DFT-r2SCAN predicts that BaMgGa₂Al in I4̄m2 has an interband part of Im ε(ω) at a photon energy of 3 eV of 16 and an interband part of Im ε(ω) at a photon energy of 5 eV of 5.3. DFT-r2SCAN predicts that Ta₂NbB₂ in P4/mbm has an interband part of Im ε(ω) at a photon energy of 3 eV of 18 and an interband part of Im ε(ω) at a photon energy of 5 eV of 13. r²SCAN+rVV10 predicts that K3AuI in P21/m has an interband part of Im ε(ω) at a photon energy of 3 eV of 2.8 and an interband part of Im ε(ω) at a photon energy of 5 eV of 1.8. DFT-r2SCAN gives VMnRuAl in F-43m an interband part of Im ε(ω) at a photon energy of 3 eV of 29 and an interband part of Im ε(ω) at a photon energy of 5 eV of 8.1.